Calculated properties

[HSEsol] Y2IrAl3 (P63/mmc): density of states within about 0.4 eV of the Fermi level = 0.291 states/eV per atom
[PBEsol] orthorhombic SrCuO2, Cu-site Mn (Mn_Cu), substitution level 1/8: density of states within about 0.4 eV of the Fermi level = 0.215 states/eV per atom, largest spin moment on one atom = 3.082 μB
[HSE06] MnCu2O5 (C2/m), neutral Mn on the Cu site (Mn_Cu) (4-fold site), 32-atom simulation cell: density of states within about 0.4 eV of the Fermi level = 0.085 states/eV per atom, spin polarisation near the Fermi level = 99.31 %, net spin moment of the cell = 4 μB, largest spin moment on one atom = 2.868 μB
[r²SCAN+SOC] Mo7Ag (P4/mmm), neutral interstitial B (B_i), 32-atom simulation cell: density of states within about 0.4 eV of the Fermi level = 0.744 states/eV per atom
[SOGGA11] SrRhZnIn (R3m) (remark: doubtful: the average over energy may be far from the value at the Fermi level itself, and can even change the other way): density of states within about 0.4 eV of the Fermi level = 0.555 states/eV per atom
[HSE06] ScZrRuCo (F-43m): density of states within about 0.4 eV of the Fermi level = 0.318 states/eV per atom
[r2SCAN] rock-salt zirconium(III) nitride (Fm-3m): density of states within about 0.4 eV of the Fermi level = 0.320 states/eV per atom
[PBEsol] Co2AgCu (P3m1), Cu-site Li (Li_Cu) (next to 3 Ag and 9 Cu), 16.7% Li doping: density of states within about 0.4 eV of the Fermi level = 0.779 states/eV per atom, spin polarisation near the Fermi level = -53.73 %, net spin moment of the cell = 19.32 μB, largest spin moment on one atom = 1.715 μB
[r2SCAN] Pd3Ni5 (R-3m), Ni-site Mn (Mn_Ni) (next to 12 Ni), 20% Mn doping: density of states within about 0.4 eV of the Fermi level = 0.765 states/eV per atom, spin polarisation near the Fermi level = -56.21 %, net spin moment of the cell = 7.644 μB, largest spin moment on one atom = 3.569 μB
[LDA] ScCu9In2 (C2/m), neutral Cu-on-In antisite, 36-atom cell: density of states within about 0.4 eV of the Fermi level = 0.470 states/eV per atom
[PBEsol] WNi6Ga (P4/mmm), neutral Ga-site vacancy (V_Ga), 32-atom simulation cell: density of states within about 0.4 eV of the Fermi level = 0.631 states/eV per atom
[r2SCAN] RbF2 (I4/mmm), F-site Cl (Cl_F), substitution level 1/16: density of states within about 0.4 eV of the Fermi level = 0.803 states/eV per atom
[TM] IrRh2Zn (I4/mmm): density of states within about 0.4 eV of the Fermi level = 0.824 states/eV per atom
[TASK] Ti4ZnAl11 (P4mm), Al-site Cd (Cd_Al) (site 4 of 7), 9.09% Cd doping: density of states within about 0.4 eV of the Fermi level = 0.351 states/eV per atom
[r2SCAN] Ti6ZnBi (P-6m2): density of states within about 0.4 eV of the Fermi level = 1.089 states/eV per atom
[HSE06] Sc8Si3Te4Se (R-3m), Sc-site W (W_Sc) (next to 3 Si and 3 Te), substitution level 1/16: density of states within about 0.4 eV of the Fermi level = 0.295 states/eV per atom
[r²SCAN+rVV10] Y2MnPt3Si4 (P-4m2), Mo substituting for Mn, 1 in 4: density of states within about 0.4 eV of the Fermi level = 0.363 states/eV per atom, spin polarisation near the Fermi level = -0.91 %, net spin moment of the cell = 10.13 μB, largest spin moment on one atom = 3.571 μB
[PBEsol] Ba2Au2Al6Si3 (I4mm), Al-site Cd (Cd_Al) (next to 1 Al and 4 Au), substitution level 1/12: density of states within about 0.4 eV of the Fermi level = 0.338 states/eV per atom
[HISS] Fe4Pt3Ni5 (Pm) (remark: doubtful: the cells may be in different spin or electronic states, so their differences needn't come from the stated change): density of states within about 0.4 eV of the Fermi level = 0.198 states/eV per atom, spin polarisation near the Fermi level = -28.34 %, largest spin moment on one atom = 3.547 μB
[PBEsol] Pd6CdGa (P-6m2): density of states within about 0.4 eV of the Fermi level = 0.897 states/eV per atom, shear modulus (Hill average) = 15.13 GPa, Young's modulus (Hill average) = 44.13 GPa, highest zone-centre vibration of the computed cell = 222.3 cm⁻¹, Poisson's ratio (Hill average) = 0.458
[PBEsol] Hf3Sb (P1), Sb-site Bi (Bi_Sb), substitution level 1/8: density of states within about 0.4 eV of the Fermi level = 0.708 states/eV per atom
[HSE06] Heusler TiCu2Al, Al-site Zn (Zn_Al), substitution level 1/8: density of states within about 0.4 eV of the Fermi level = 0.313 states/eV per atom
[r2SCAN] Mn3CoSi4 (R3): density of states within about 0.4 eV of the Fermi level = 0.482 states/eV per atom, spin polarisation near the Fermi level = -48.79 %, largest spin moment on one atom = 2.171 μB
[PBEsol] PuTe2 (plutonium ditelluride) (P4/nmm), neutral Pu-site vacancy (V_Pu), 24-atom simulation cell: density of states within about 0.4 eV of the Fermi level = 2.075 states/eV per atom, spin polarisation near the Fermi level = 87.30 %, net spin moment of the cell = 34.1 μB, largest spin moment on one atom = 4.932 μB
[r²SCAN+rVV10] IrCuIn4 (P4/mmm), neutral Cu-site vacancy (V_Cu), 24-atom simulation cell: density of states within about 0.4 eV of the Fermi level = 0.427 states/eV per atom
[HSE06] Y3ScAl4 (Im-3m): density of states within about 0.4 eV of the Fermi level = 0.305 states/eV per atom, energy of mixing from YAl and ScAl in the Pm-3m structure = 25.21 meV/atom
[HSE06] corundum-type V2O3 (R-3c), N substituting for O, 1 in 24: density of states within about 0.4 eV of the Fermi level = 0.011 states/eV per atom, net spin moment of the cell = 31 μB, largest spin moment on one atom = 1.661 μB
[r²SCAN+rVV10] NbW3Se6Te2 (Pm), neutral Li interstitial, 24-atom cell (remark: doubtful: the cells may differ in a second way, such as a distortion that only some of them made, so their differences needn't come from the stated change): density of states within about 0.4 eV of the Fermi level = 0.199 states/eV per atom
[r²SCAN+SOC] LaPdP (P63/mmc), Pd-site Zn (Zn_Pd), substitution level 1/8 (remark: doubtful): density of states within about 0.4 eV of the Fermi level = 0.467 states/eV per atom
[r²SCAN+rVV10] NbWAlC (P-3m1), neutral Al-on-Nb antisite, 32-atom cell: density of states within about 0.4 eV of the Fermi level = 0.376 states/eV per atom
[HSE06] TiNbO4 (Cm), neutral O-site vacancy (V_O) (site 8 of 9), 36-atom simulation cell (remark: doubtful: the run may have ended in a false, metastable or unconverged electronic or spin state): density of states within about 0.4 eV of the Fermi level = 0.182 states/eV per atom
[PBEsol] Zr5TaSb2 (C2/c), Sb-site Pb (Pb_Sb), substitution level 1/8: density of states within about 0.4 eV of the Fermi level = 0.839 states/eV per atom